Calculated properties

Compound, Space group, Case, Theory, Remark, Result
hexagonal UPtGa, P-62m, -, DFT (PBEsol), -, volume per atom 18.7 Å³/atom
tetragonal NbRh2Al (110) surface, P4/mmm, 8.1 Å thick film, HSE06 hybrid DFT, -, electron work function 4.55 eV
tetragonal Sc3CoIn2 (110) surface, P4/mmm, 9.0 Å thick film, PBEsol+DMFT, -, maximum long-time d-shell magnetic moment in the paramagnetic phase 0.487 μ_B; largest equal-time local magnetic moment of any d shell 1.501 μ_B; mass enhancement m*/m 1.173
B2 MnPd, Pm-3m, "Nb substituting for Pd, substitution level 1/16", PET-OMat-S (machine-learned potential), -, energy of substitution 0.82 eV
monoclinic Ti3MoS4Se2Te2, Cm, -, r2SCAN+D3(BJ), -, total magnetic moment per atom 0.17 μB per atom
monoclinic AgBS2 (001) surface, C2/c, 4.6 Å thick film, BEEF-vdW, -, EA 3.99 eV
orthorhombic ScCoH3 (100) surface, Cmcm, 3.4 Å thick film, DFT-LDA, -, VBM depth below vacuum 2.79 eV
tetragonal Cr4Al, I4/m, -, HSE03, -, D(E) averaged from about 0.2 eV below to about 0.2 eV above EF 0.496 states/eV per atom
monoclinic Ca2ZnNAs, P21/m, -, DFT (PBEsol), -, volume per atom 19.2 Å³/atom
orthorhombic MgAu6Zn5, Immm, -, BEEF-vdW, doubtful: it includes the strain energy of another functional's geometry, ΔHf -0.23 eV/atom
monoclinic La3Au2Cu4, C2/m, "neutral vacant Au site, periodic cell with 27 atoms", r2SCAN meta-GGA, -, D(E) averaged from about 0.4 eV below to about 0.4 eV above EF 0.676 states/eV per atom
PbRu2ZrO6, R3, "neutral Pb vacancy, 40-atom cell", r2SCAN meta-GGA, -, D(E) averaged from about 0.4 eV below to about 0.4 eV above EF 0.402 states/eV per atom; spin polarization near the Fermi level -80.30 %; cell spin magnetic moment 10 μ_B; largest on-site spin moment 0.911 μ_B
monoclinic ordered Ga0.25Al0.75As, Cm, "neutral vacant As site (site 3 of 8), 32-atom host supercell, chemical potentials taken from the elemental phases", DFT (PBEsol), -, defect formation energy 3.60 eV
tetragonal RhPd4Ni4, I4/mmm, -, PBEsol+DMFT, -, maximum long-time d-shell magnetic moment in the paramagnetic phase 0.491 μ_B; largest equal-time local magnetic moment of any d shell 1.275 μ_B; mass enhancement m*/m 2.042
cubic Y2CoZn (110) surface, Fm-3m, 4.8 Å thick film, r2SCAN+rVV10, -, calculated bandgap 0.00 eV
rhombohedral Sc4HfAl2 (0001) surface, R-3m, 21.8 Å thick film, optB88-vdW, -, electron work function 2.87 eV
ScCu9In2, C2/m, "neutral H interstitial, 36-atom cell, from the pure elements", DFT (PBEsol), -, defect formation energy 0.03 eV
ferroelectric lithium metaniobate, R3c, "Se substituting for Nb, substitution level 1/8", DFT (PBEsol), -, cell spin magnetic moment 0.926 μ_B; largest on-site spin moment 0.126 μ_B
tetragonal NpOI, P4/nmm, "nanosheet, 3 ML", rVV10, -, mean nearest-neighbor separation 2.703 Å; distance between the outermost atomic planes 24.28 Å; mean interlayer spacing ⟨d⟩ 9.102 Å
monoclinic Ni5O8 (100) surface, C2/m, 13.5 Å thick film, HSE06 hybrid DFT, not the ground state, mean nearest-neighbor separation 1.842 Å; distance between the top and bottom atomic planes of the slab 12.34 Å; minimum interatomic distance 1.818 Å
cubic Pd7Ni, Fm-3m, "Co substituting for Ni, substitution level 1/4", r2SCAN meta-GGA, -, D(E) averaged from about 0.4 eV below to about 0.4 eV above EF 1.193 states/eV per atom; spin polarization near the Fermi level -45.34 %; largest on-site spin moment 2.311 μ_B
Cr3Si-type trimolybdenum silicide, -, "Rh substituting for Mo, substitution level 1/24", WC, doubtful: it includes the strain energy of another functional's geometry, energy of substitution 0.74 eV
orthorhombic CaMgCu (100) surface, Pbcm, 17.1 Å thick film, HSE06 hybrid DFT, -, calculated bandgap 0.00 eV
orthorhombic LaO2 (010) surface, Immm, 13.2 Å thick film, HSE06 hybrid DFT, -, calculated min. direct gap 4.681 eV